Calculated properties

crystal & symmetry & system & theory & result \\
\hline
YSc$_{4}$Ir$_{5}$ & P4/mmm & (110) face, 9.1 Å thick film & r2SCAN & calculated E$_{g}$ 0.00 eV \\
Mg$_{6}$TiO$_{8}$ & Fm$\bar{3}$m & Ga-for-Mg substitution, site fraction 1/24 & HISS & calculated largest eigenvalue gap in the neighborhood of the Fermi level 4.729 eV; calculated highest occupied to lowest unoccupied eigenvalue gap 0.058 eV; M$_{tot}$ per cell 1 Bohr magnetons; largest atomic spin magnetic moment 0.375 Bohr magnetons \\
Y12In3Al & P4/mmm & neutral In-on-Y antisite (site 5 of 5), 32-atom cell & HSE06 & density of electronic states g(E) within roughly 0.4 eV on either side of the Fermi level 0.954 states/eV per atom \\
ordered Sn$_{0.25}$Si$_{0.75}$ & Pm & - & PBEsol & density of electronic states g(E) within roughly 0.4 eV on either side of the Fermi level 0.148 states/eV per atom \\